First-principles data

[r2SCAN] KSi₃AsS₅ (space group P1, No. 1): heat of formation = -0.77 eV atom⁻¹
[r²SCAN+rVV10] ordered Ba₀.₅Sr₀.₅S (space group R-3m, No. 166): heat of formation = -2.46 eV atom⁻¹
[r²SCAN+rVV10] Na₆SbOI (space group F-43m, No. 216): heat of formation = -0.98 eV atom⁻¹
[r²SCAN+rVV10] BePbO₂ (space group C222₁, No. 20): heat of formation = -1.89 eV atom⁻¹
[r²SCAN+U] VCoO₃F (space group Pc, No. 7): heat of formation = -2.15 eV atom⁻¹
[r2SCAN] Gd2MgTe4 (space group Imma): heat of formation = -1.43 eV atom⁻¹
[r2SCAN] Ni₄MgNa₃O₈ (space group P2/m, No. 10): heat of formation = -1.55 eV atom⁻¹
[r²SCAN+U] MnCoCa₂O₅ (space group Ima2, No. 46): heat of formation = -2.40 eV atom⁻¹
[r2SCAN] NaAgAs2S4 (space group P1): heat of formation = -0.42 eV atom⁻¹
[r2SCAN] MgKP₃O₉ (space group R3, No. 146): heat of formation = -2.56 eV atom⁻¹
[r²SCAN+rVV10] Hf4TaNb3O18 (space group P1), no spin: heat of formation = -3.40 eV atom⁻¹
[r²SCAN+U+rVV10] CsMnBrCl3 (space group Cmcm): heat of formation = -1.53 eV atom⁻¹
[r²SCAN+rVV10] MgBaF₄ (space group Cmc2₁, No. 36): heat of formation = -4.06 eV atom⁻¹
[r²SCAN+rVV10] Li5MgSnSb (space group R3m): heat of formation = -0.55 eV atom⁻¹
[r²SCAN+rVV10] Ta₆Ni₂C₃S₆ (space group R-3m, No. 166): heat of formation = -0.92 eV atom⁻¹
[r2SCAN] Ga₃PdMn₅ (space group P-1, No. 2): heat of formation = -0.26 eV atom⁻¹
[r²SCAN+D3] C₂HN₃Cl₄ (space group P1, No. 1): heat of formation = -0.04 eV atom⁻¹
[r²SCAN+U] VBaCl₃ (space group P2₁/m, No. 11): heat of formation = -1.92 eV atom⁻¹
[r2SCAN] ScAsS (space group P4/nmm, No. 129): heat of formation = -1.51 eV atom⁻¹
[r²SCAN+rVV10] Cu₃BrCl₂ (space group P3m1, No. 156): heat of formation = -0.48 eV atom⁻¹
[r2SCAN] Be₃Ru (space group P6₃/mmc, No. 194): heat of formation = -0.33 eV atom⁻¹
[r2SCAN] TiScNaF₆ (space group P-31c, No. 163): heat of formation = -3.58 eV atom⁻¹
[r2SCAN] Os₂HfGd (space group Fm-3m, No. 225): heat of formation = -0.28 eV atom⁻¹
[r2SCAN] Pt₂YKAs₂ (space group P6₃/mmc, No. 194): heat of formation = -0.98 eV atom⁻¹
[r2SCAN] BePtV (space group P6₃/mmc, No. 194), spin polarization neglected: heat of formation = -0.59 eV atom⁻¹
[PBE] BiBaLi (space group P6₃/mmc, No. 194): heat of formation = -0.86 eV atom⁻¹
[r2SCAN] Rh₄Co₂Mn₃Ge₃ (space group P-3m1, No. 164): heat of formation = -0.47 eV atom⁻¹
[r2SCAN] Pd₂OsCo₂ (space group P4/mmm, No. 123): heat of formation = 0.13 eV atom⁻¹
[vdW-DF2] PH₄Cl (space group F-43m, No. 216): heat of formation = -0.25 eV atom⁻¹ [experimental value: PH4Cl (phase not stated): formation enthalpy -145.2 kJ/mol (298.15 K)]
[PBE] TiFe₂NiO₆ (space group R3, No. 146): heat of formation = -1.63 eV atom⁻¹
[r2SCAN] Bi₃Lu₅ (space group P6₃/mcm, No. 193): heat of formation = -0.64 eV atom⁻¹
[r²SCAN+U] LiNiSO₅H (space group P-1, No. 2): heat of formation = -1.66 eV atom⁻¹